Computed values

According to GGA-PBEsol, a (100)-oriented surface of rubidium silver vanadium selenide Rb$_2$AgVSe$_4$ in Fddd, orthorhombic (7.4-Å-thick slab) has a net magnetic moment μ of 0.10 μB/atom.
At the rMS-RPBEl level, NpOI in P4/nmm, tetragonal shows a net magnetic moment μ of 1.33 μB/atom.